DFT results

Crystal, Space group, Case, Functional, Result
tetragonal TiHfSi2O8, #119, -, r²SCAN shifted to the HSE06 gap, "E_onset (direct absorption, α = 1/μm) 4.46 eV; computed onset–gap separation (E_onset − E_gap) 0.21 eV; E_onset (direct absorption, α = 10/μm) 4.70 eV; coefficient of direct absorption for 589 nm light 0.00 per μm; ideal solar conversion efficiency of a 0.5 micron thick PV cell without phonon-assisted absorption 0.0 %"
hexagonal intermetallic MgIn4Sn, #187, 119Sn Mössbauer spectrum, DFT-r2SCAN, chemical isomer shift of tin relative to SnO2 or CaSnO3 2.90 mm/s
tetragonal intermetallic ZrTaGa, #129, -, DFT-r2SCAN, heat of formation -0.46 eV/atom
orthorhombic intermetallic V6WAl, #38, -, DFT-r2SCAN, V 3d orbital occupancy per atom 4.0; band center ε_3d − EF of occupied V states -1.41 eV; W 5d orbital occupancy per atom 5.1; band center ε_5d − EF of occupied W states -2.24 eV; Al 3p orbital occupancy per atom 2.6; band center ε_3p − EF of occupied Al states -2.77 eV